Computed values

| formula | symmetry | theory | result |
|---|---|---|---|
| ZrVSe₄ | P4/mmm | DFT (PBEsol) | max. atomic spin moment m_s 1.779 μ_B |
| BaZrO₂Cl₂ | P4mm | DFT (PBEsol) | theoretical band gap E_g 1.80 eV |